{"compound": "BiSb5Se3Te6", "space_group": "Cm, monoclinic", "system": "two-dimensional crystal, 2 layers", "method": "rVV10", "cleaving energy [J/m2]": 0.41}
{"compound": "SnCuO2", "space_group": "Cm, monoclinic", "system": "two-dimensional crystal, 1 layer", "method": "PBE+rVV10L", "remark": "doubtful: it includes the strain energy of another functional's geometry", "cleaving energy [J/m2]": 0.41}
{"compound": "BiSbSe2Te", "space_group": "R3m, rhombohedral", "system": "two-dimensional crystal, 3 layers", "method": "PET-OMat-S+D3(BJ) (machine-learned potential)", "cleaving energy [J/m2]": 0.38}
{"compound": "AlScO3", "space_group": "P3m1, trigonal", "system": "two-dimensional crystal, 4 layers", "method": "MACE-MPA-0+D3(BJ) (machine-learned potential)", "cleaving energy [J/m2]": 1.25}
{"compound": "GeSb2Te4", "space_group": "R3m, rhombohedral", "system": "two-dimensional crystal, 2 layers", "method": "DFT (LDA)", "cleaving energy [J/m2]": 0.43}
{"compound": "Janus SnSSe", "space_group": "P3m1", "system": "sheet, 5 layers", "method": "PBE+D3(BJ)", "cleaving energy [J/m2]": 0.37}
{"compound": "2H-TaS2", "system": "two-dimensional crystal, 3 layers", "method": "PBE+D3(BJ)", "cleaving energy [J/m2]": 0.55}
{"compound": "ordered GaTe0.5Se0.5", "space_group": "R3m, rhombohedral", "system": "two-dimensional crystal, 1 layer", "method": "PBE+D3(BJ)", "cleaving energy [J/m2]": 0.31}